{"formula": "pristine W(110) against a β-Si3N4(0001) surface carrying 6.0 OH and 6.0 NH groups per nm²", "case": "initial uptake of tetrakis(dimethylamido)hafnium after the inhibitor aniline (100 Pa; a full layer wherever it stays), P_prec = 10 Pa", "xc": "transition-state theory on r²SCAN+rVV10 (no better than guessing on published processes)", "remark": "this method missed its lab check on sticking probabilities; first steps on ideal surfaces, not a film's selectivity; the slab has a lower form; this approach missed its lab check on selectivity; uptake on W(110) is rough", "lg of the uptake rate on W(110) relative to that on hydroxylated Si3N4, at 150 °C": -3.9, "lg of the uptake rate on W(110) relative to that on hydroxylated Si3N4, at 250 °C": -5.2, "lg of the uptake rate on W(110) relative to that on hydroxylated Si3N4, at 350 °C": -5.9}